crystal, case, theory, remark, result
Ga dangling bond back-bonded to three N atoms near the interface of SiO₂ on the polar faces of GaN, "0.7 Å into the GaN from interface 1, the Ga face, (0001), of GaN against SiO2, total charge 0, reaction: among the atoms of Ga• + H2S, a step that breaks Ga-O, Ga-O and S-H and forms Ga-H and Ga-S", HISS, "one path at one site in one model; a more direct path may be much lower; the top is that of the reactants' approach, before the bond breaks; more than one step, with one saddle converged; not checked against measurements", "E_TS − E_IS 0.57 eV; activation energy for the reverse reaction, E_a,r 1.88 eV"
"V_O near the SiO₂/Si(001) interface, model 3", "5.7 Å into the amorphous SiO2 from interface 1, total charge 0, reaction: Si-Si + a free H atom → Si• + H-Si, or a bridge of H", HSE06 hybrid DFT, one path at one site in one model; not checked against measurements, "E_TS − E_IS 0.04 eV; activation energy for the reverse reaction, E_a,r 1.86 eV; reaction energy, ΔE -1.82 eV"
"Si DB with three C nearest neighbours near the interface of SiO₂/4H-SiC, polar faces", "0.8 Å into the 4H-SiC from interface 1, the Si face, (0001), of 4H-SiC against SiO2, total charge 0, reaction: Si-H + H′2 → Si-H′ + HH′", r²SCAN+rVV10, one path at one site in one model; an end point may not be fully relaxed; the reactants have a lower arrangement; the same calculation in HSE06 missed its lab check, E_TS − E_IS 2.62 eV
Ge dangling bond bonded to two Si atoms and one Ge atom near the interface between SiO₂ and fully relaxed Si₀.₂₅Ge₀.₇₅(001), "1.4 Å into the Si0.25Ge0.75 from interface 1, total charge 0, reaction: Ge• + NH3 → Ge-NH2 + H", HSE06 hybrid DFT, "one path at one site in one model; the bonds that change differ from those named; the released atom ends up bonded, not free; an end point may not be fully relaxed; the path dips below its start; not checked against measurements", E_TS − E_IS 1.59 eV
regular Al-O bond near the Al₂O₃/4H-SiC(0001) interface, "1.3 Å into the amorphous Al2O3 from interface 1, the Si face, (0001), of 4H-SiC against Al2O3, total charge 0, reaction: Al-O + H2 → Al-H + H-O", r2SCAN meta-GGA, one path at one site in one model; the bonds that change differ from those named; not checked against measurements, "E_TS − E_IS 1.23 eV; activation energy for the reverse reaction, E_a,r 0.35 eV; reaction energy, ΔE 0.88 eV"
"threefold As with two Ga and one As neighbour, carrying a dangling bond, near the interface of Al₂O₃ on As-terminated GaAs(001)", "1.2 Å into the GaAs from interface 1, the upper As-terminated (001) face of GaAs against Al2O3, total charge 0, reaction: among the atoms of As• + HCl, a step that breaks Cl-H and forms As-H", HSE06 hybrid DFT, one path at one site in one model; a more direct path may be much lower; not checked against measurements, "E_TS − E_IS 0.06 eV; activation energy for the reverse reaction, E_a,r 1.81 eV"
Si dangling bond with three Si back-bonds in the near-interface region of Si(001) covered by HfSiO₄, "0.6 Å into the Si from interface 1, the upper (001) face of Si against HfSiO4, total charge 0, reaction: Si• + H2S → Si-SH + H", r2SCAN meta-GGA, "one path at one site in one model; a route with other bond changes is lower; the released atom ends up bonded, not free; an end point may not be fully relaxed; more than one step, with one saddle converged; the path dips below its start; not checked against measurements", E_TS − E_IS 0.57 eV
"O vacancy near the SiO₂/strained-Si₀.₇₅Ge₀.₂₅(110) interface, strain set by Si", "0.1 Å into the Si0.75Ge0.25 from interface 1, total charge +1, reaction: Si-H-Si → Si-Si + H on a nearby anion", HISS, one path at one site in one model; not checked against measurements, E_TS − E_IS 2.12 eV
O vacancy near the interface of the (001) face of monoclinic HfO₂ on amorphous SiO₂, "2.6 Å into the monoclinic HfO2 from interface 2, total charge +1, reaction: H in the O vacancy → the vacancy + H on a nearby anion", HISS, one path at one site in one model; not checked against measurements, "E_TS − E_IS 3.66 eV; activation energy for the reverse reaction, E_a,r 0.51 eV; reaction energy, ΔE 3.15 eV"
an O vacancy near the interface of GeO2 on Ge(001), "1.9 Å into the amorphous GeO2 from interface 1, total charge 0, reaction: Ge-Ge + HF → Ge-F + H-Ge", r²SCAN+rVV10, one path at one site in one model; an end point may not be fully relaxed; not checked against measurements, E_TS − E_IS 1.78 eV
an O dangling bond (backed by one Al) near the interface of amorphous Al2O3 on monolayer WSe2, "1.1 Å into the amorphous Al2O3 from interface 2, total charge 0, reaction: O-H → bare O + H on a nearby anion", HSE06+D3(BJ), one path at one site in one model; not checked against measurements, "E_TS − E_IS 1.01 eV; activation energy for the reverse reaction, E_a,r 0.15 eV; reaction energy, ΔE 0.86 eV"
an O dangling bond (backed by three Hf) near the interface of amorphous HfO2 on monolayer WS2, "1.8 Å into the amorphous HfO2 from interface 1, total charge 0, reaction: O-H + H′2 → O-H′ + HH′", r²SCAN+rVV10, "one path at one site in one model; an end point may not be fully relaxed; more than one step, with one saddle converged; not checked against measurements", E_TS − E_IS 1.04 eV